First-principles data

r2SCAN+U and HSE06 run on BaNiIrO6 [P312] (remark: signs depend on the cell's orientation) finished: d14 = -9.5 pC/N, d22 = -2.4 pC/N